formula & symmetry & case & method & result \\
\hline
orthorhombic Cd$_2$ZnF$_6$ & Immm, orthorhombic & at 6 gigapascals & rev-vdW-DF2 & longest distance from F to its first shell of neighbours 2.815 Å; change in volume -4.812 % \\
orthorhombic HfF$_2$I$_2$ & Cmmm, orthorhombic & - & PBE+D3(BJ) & longest distance from F to its first shell of neighbours 2.071 Å \\